[r²SCAN+rVV10] (01-12) face of α-AlF3 after addition of one AlF3 formula unit, reaction Al(py)* + pyridine(g) → Al(py)2* (py = pyridine) at the added Al atom (originally bonded to 5 F), lateral cell area of 1.92 nm² (remark: not checked against measurements; a state may be metastable; crowded by its periodic images): ΔE_rxn for the ligand-uptake step = -1.79 eV
[rev-vdW-DF2//r²SCAN+rVV10] NiCl2(10-14) surface with one added formula unit of NiCl2, reaction Ni(NH3)* + NH3(g) → Ni(NH3)2* at the added Ni atom (originally bonded to 4 Cl), lateral cell area of 1.44 nm² (remark: not checked against measurements; its electronic state is in doubt): ΔE_rxn for the ligand-uptake step = -1.09 eV
[RPBE//r²SCAN+rVV10] adatom on Co(0001), reaction Co* + PF3(g) → Co(PF3)* at the added Co atom (originally bonded to 3 Co), lateral cell area of 1.31 nm² (remark: not checked against measurements; a state may be metastable): ΔE_rxn for the ligand-uptake step = -0.62 eV
[r²SCAN+rVV10] HfF4(100) surface with one added formula unit of HfF4, reaction Hf* + F* + SiI4(g) → HfI* + SiFI3(g) at the added Hf atom (originally bonded to 6 F), lateral cell area of 1.52 nm² (remark: not checked against measurements): ΔE_rxn for the ligand-uptake step = -0.18 eV
[RPBE//r²SCAN+rVV10] fluorinated w-ZnO(10-10) (11.9 F/nm²), reaction ZnBr* + F* + SiBr4(g) → ZnBr2* + SiFBr3(g) at a top Zn atom (originally bonded to 4 F and 1 O), lateral cell area of 1.34 nm² (remark: not checked against measurements; a state may be metastable; the surface is metastable, as it has a lower form): ΔE_rxn for the ligand-uptake step = -0.82 eV
[ωB97M-V//r²SCAN+rVV10] F-terminated α-Al2O3(0001) (15.3 F/nm²), reaction Al(acac)2* + F* + Sn(acac)2(g) → Al(acac)3* + SnF(acac)(g) at a top Al atom (originally bonded to 3 O and 3 F), lateral cell area of 1.37 nm² (remark: not checked against measurements; a state may be metastable): ΔE_rxn for the ligand-uptake step = 0.46 eV
[r²SCAN+rVV10] pristine anatase TiO2(101), reaction Ti(OCH3)* + CH3OH(g) → Ti(OCH3)2* + H* (on O) at a top Ti atom (originally bonded to 5 O), lateral cell area of 1.55 nm² (remark: not checked against measurements): ΔE_rxn for the ligand-uptake step = -1.32 eV
[HSE06-D3(BJ)//r²SCAN+rVV10] CuCl(110) surface, reaction Cu* + Cl* + CH3COOH(g) → Cu(CH3COO)* + HCl(g) at a top Cu atom (originally bonded to 3 Cl), lateral cell area of 1.60 nm² (remark: not checked against measurements; the whole slab distorted, so it may not be the real surface): ΔE_rxn for the ligand-uptake step = 0.79 eV
[RPBE//r²SCAN+rVV10] fluorinated monoclinic HfO2(-111), with 18.3 F per nm², reaction Hf(OCH3)3* + F* + Si(CH3)3(OCH3)(g) → Hf(OCH3)4* + SiF(CH3)3(g) at a top Hf atom (originally bonded to already come out onto the surface, 6.3 Å from its site, and has 6 F), in a rebuilt form of the surface, 1.31 nm² cell (remark: not checked against measurements; includes a rearrangement of the surface; the surface has many rebuilt forms, and lower ones may exist; the surface is metastable, as it has a lower form): ΔE_rxn for the ligand-uptake step = 0.14 eV
[HSE06-D3(BJ)//r²SCAN+rVV10] δ-ZnCl2(100), reaction Zn* + Cl* + HNMe2(g) → Zn(NMe2)* + HCl(g) at a top Zn atom (originally bonded to 4 Cl), 1.82 nm² cell (remark: not checked against measurements): ΔE_rxn for the ligand-uptake step = 0.71 eV
[HSE06-D3(BJ)//r²SCAN+rVV10] GaF3(01-12) slab at its fivefold-coordinated site, reaction GaCl2* + F* + HCl(g) → GaCl3* + HF(g) at a top Ga atom (originally bonded to 5 F), lateral cell area of 2.01 nm² (remark: not checked against measurements; a state may be metastable): ΔE_rxn for the ligand-uptake step = 0.48 eV
[rev-vdW-DF2//r²SCAN+rVV10] a-HfO2 with an areal fluorine density of 6.7×10¹⁴ cm⁻², reaction Hf(CH3)2* + F* + Al(CH3)3(g) → Hf(CH3)3* + AlF(CH3)2(g) at a top Hf atom (originally bonded to 5 F and 1 O), lateral cell area of 1.19 nm² (remark: not checked against measurements; a state may be metastable; one patch of a glass that a learned potential made; the surface is metastable, as it has a lower form): ΔE_rxn for the ligand-uptake step = 0.55 eV